Simulation summary

| Formula | System | Theory | Remark | log10 of the per-bond transition state theory rate in s⁻¹ at 80 °C in 1 M etchant | log10 of the per-bond transition state theory rate in s⁻¹ at 160 °C in 1 M etchant |
|---|---|---|---|---|---|
| the aqueous cleavage of the Si-O bond of Si(OH)2-O in the ring Si(OH)2O(SiH2O)3 (a cluster model of SiO2) by H3PO4 | 3 further explicit waters, etchant at 1 mol/L, associative path | r2SCAN-D4/SMD//B3LYP-D4 | this method missed its lab check; the change with temperature is unreliable | 0.9 | 1.0 |